DFT results

BCl3 adsorbed on Si(100)-(2×1), with one F on each dimer atom, coverage 0.85 per nm², intact
functional: r²SCAN+rVV10
remark: at best metastable, as a reacted form is lower in r2SCAN+rVV10
net Bader charge of the adsorbate: 0.03 e
adsorption-induced vacuum level shift: -0.11 eV

single I atom bound to the Al/Ni-terminated NiAl(110) slab already bearing 7.5 Cl adatoms per nm², 0.94 nm² cell
functional: rev-vdW-DF2
net Bader charge of the adsorbate: -0.44 e
work function change upon adsorption, ΔΦ: -0.07 eV
highest harmonic wavenumber of the adsorbate: 109 cm^-1